Computed values

Formula & Symmetry & Theory & Remark & Formation energy [eV/atom] & lab value \\
\hline
GaAlTe$_3$ & #36 & SCAN+rVV10 & - & -0.36 & - \\
YZrP2 & R-3m & r2SCAN+SOC & - & -1.71 & - \\
Ta$_6$AgAu$_3$ & #38 & PET-OMAD-S (machine-learned potential) & - & -0.11 & - \\
NbPtNi$_4$ & #216 & PET-OMat-S (machine-learned potential) & - & -0.34 & - \\
TaNb$_2$SiC$_4$ & #156 & HSE06 & - & 0.02 & - \\
CsRbCa$_2$As$_2$ & #99 & PBEsol & - & -0.86 & - \\
ZrVNbN$_3$ & #156 & PBEsol & - & -1.37 & - \\
GaAl$_3$N$_2$P$_2$ & #156 & LDA & - & -0.67 & - \\
Ba$_2$ScTiO$_6$ & #225 & SevenNet-l3i5 (machine-learned potential) & - & -2.97 & - \\
MgPb$_2$SnTe$_4$ & #10 & LDA & - & -0.44 & - \\
Al$_8$AsN$_7$ & #216 & PBEsol & - & -1.08 & - \\
La3SnP4 & Pm-3m & r²SCAN & - & -1.26 & - \\
CaRhGa & P4/nmm & PBEsol & - & -0.69 & - \\
zinc metagermanate (ZnGeO$_3$) & #38 & revTPSS & - & -1.46 & - \\
In4BrCl3 & Cm & PBEsol & - & -0.79 & - \\
MoNiAl$_2$ & #123 & optB88-vdW & - & -0.34 & - \\
Zr2AuCu & P4/mmm & AM05 & - & -0.29 & - \\
MgMnSe$_2$ & #8 & HSE06 & not the ground state & -1.22 & - \\
KAg$_2$SbSe$_4$ & #121 & r2SCAN+SOC & doubtful: it includes the strain energy of another functional's geometry & -0.45 & - \\
KTlH2F4 & I422 & r2SCAN+SOC & - & -2.10 & - \\
Y3Zn2CdIn6 & C2/m & optB88-vdW & doubtful: it includes the strain energy of another functional's geometry & -0.41 & - \\
Cu$_2$Ga$_2$Al & #164 & RPA@r2SCAN & - & -0.08 & - \\
Mg$_3$Pd$_3$In & #166 & PBEsol & - & -0.59 & - \\
LiZrIrNi & #216 & r2SCAN-L & - & -0.47 & - \\
HgMg$_3$S$_2$Se$_2$ & #25 & r²SCAN & - & -1.22 & - \\
Al$_5$Zn & #187 & HSE06 & - & 0.05 & - \\
HfIn$_5$ & #65 & LDA & doubtful: it includes the strain energy of another functional's geometry & -0.02 & - \\
Ga$_2$AlBN$_4$ & #111 & PET-OMat-S (machine-learned potential) & - & -0.73 & - \\
InAlBSb$_3$ & #156 & HSE06 & - & 0.17 & - \\
InAlS$_3$ & #9 & PBEsol & - & -0.81 & - \\
Na$_2$ZnGeSe$_4$ & #7 & PBEsol & - & -0.69 & - \\
Ag$_2$FeSnS$_4$ & #42 & MACE-MPA-0 (machine-learned potential) & - & -0.26 & Ag2FeSnS4 (phase not stated): formation enthalpy -345.3 kJ/mol, or -0.4473 eV/atom (298 K, EMF) \\